Computed values

* Y₂AuZn₅ in #11, neutral yttrium-on-gold antisite defect (Y_Au), 32-atom simulation cell, with respect to the elemental phases: MACE-MPA-0 (machine-learned potential) formation enthalpy 2.3 eV
* Na₂HgSe₂(100) surface in #139, 10.6 Å thick: r2SCAN ionization potential (IP) 4.1 eV
* Ti₂MoAl(110) surface in #123, 11.4 Å thick: HSE06 calculated band-gap energy 0.0 eV
* Sr₉CaSi₆ in #12, barium-for-strontium substitution (Ba_Sr) (4-fold site), site fraction 1/18: HSE06 DOS near EF (about ±0.4 eV) 0.332 states/eV per atom
* LaAg₅F₈ in #119, mercury-for-silver substitution (Hg_Ag) (site 2 of 2), Hg doping level: 10%: r2SCAN ⟨d⟩ from the doped site to its 4 NNs 2.541 Å, atomic volume change ΔΩ/Ω0 -0.662 %
* Rb₂MnCu₂Te₄ in #12: PBEsol+DMFT largest long-lived d-shell local moment in the paramagnetic state 3.786 μ_B, instantaneous d-shell moment (maximum over sites) 3.903 μ_B
* Hf₅NbRu₄ in #123: HSE06 (remark: doubtful: it includes the strain energy of another functional's geometry) enthalpy of formation -0.8 eV atom⁻¹
* Cu₂Al in #164: PET-MAD-S 1.6 (machine-learned potential) mean atomic volume 12 Å^3/atom
* A15 Mo3Al in Pm-3n, Cr substituting for Al, 1 in 8: HSE06 (remark: doubtful: it includes the strain energy of another functional's geometry) substitution energy 2.4 eV
* Sr₂ZnAl₃(010) surface in #8, 9.4 Å thick: OFR2 (remark: doubtful: it includes the strain energy of another functional's geometry) surface energy per unit area 0.9 J m⁻²
* Co₃Pd in #123, neutral boron in an interstitial position (Bᵢ), calculated in a cell of 32 atoms: OFR2 DOS near EF (about ±0.4 eV) 1.050 states/eV per atom, spin polarization P close to the Fermi level -68.16 %, highest spin moment of any atom 1.860 μ_B
* Y₃Sc₄N₇ in #166, neutral missing yttrium atom (v_Y) (site 2 of 2), calculated in a cell of 42 atoms: r2SCAN avg. 1NN radial relaxation around the defect (+ outward, − inward) 0.164 Å, greatest distance moved by any host atom 0.165 Å